Task: estimate the GGA-PBE result for CoNiGeSi (Pmn21) (-1.5% uniaxial strain along [100]).
Answer: lattice constant a 3.203 Å, lattice constant b 5.357 Å, lattice constant c 5.903 Å, density 7.159 g/cm³, mean distance to the nearest neighbour 2.307 Å and shortest distance from Si to its first shell of neighbours 2.261 Å

Task: estimate the GGA-PBE result for rhombohedral double perovskite IrLaBa2O6 (under biaxial strain of -2.4% in the (0001) plane).
Answer: lattice constant a 5.987 Å, lattice constant c 15.41 Å, density 7.309 g/cm³, mean distance to the nearest neighbour 2.185 Å, shortest distance from O to its first shell of neighbours 1.978 Å and longest distance from O to its first shell of neighbours 1.978 Å

Q: What does rVV10 give for Ge2As2Te5 (P-3m1)?
A: The lattice constant a is 4.224 Å, the lattice constant c is 16.92 Å, the density is 5.927 g/cm³, the mean distance to the nearest neighbour is 2.960 Å, the shortest distance from Te to its first shell of neighbours is 2.892 Å and the longest distance from Te to its first shell of neighbours is 3.091 Å.
In experiments on it, a = 4.084, c = 17.01 Å (trigonal) and the density is 6.3 g/cm³ (trigonal, X-ray density).

Task: estimate the GGA-PBEsol result for monoclinic platinum cobalt nickel silicide (PtCoNi2Si4) (Pm) (+0.8% strain applied along the [010] axis).
Answer: lattice constant a 5.183 Å, lattice constant b 3.385 Å, lattice constant c 5.702 Å, density 8.030 g/cm³, mean distance to the nearest neighbour 2.289 Å and shortest distance from Si to its first shell of neighbours 2.225 Å